Simulation summary

Cu3Al (Pmmn), Al on Cu's site paired with one Cu vacancy, with the a axis shorter than b by r2SCAN (remark: not checked against measurements; a lower path may exist) → ΔV_m (c axis) 2.7 Å^3, Vineyard attempt frequency along c 5.2 THz, magnitude of the imaginary frequency at the saddle point along c 2.6 THz
hafnium monosilicide (Pnma), Hf_i by r2SCAN (remark: not checked against measurements; its lowest form is Hf on Si's site plus Si interstitial; a lower path may exist) → activation volume for migration along the a axis -0.8 Å^3, harmonic transition state theory (hTST) attempt frequency for jumps along a 8.1 THz, absolute value of the saddle-point imaginary phonon frequency for diffusion along a 1.6 THz